Calculated properties

r2SCAN predicts that Co3PtNi2 (space group P3m1) has a cell volume per atom of 11.7 Å³ per atom.
r2SCAN predicts that HfNbIn (space group I4mm) has a cell volume per atom of 20.4 Å³ per atom.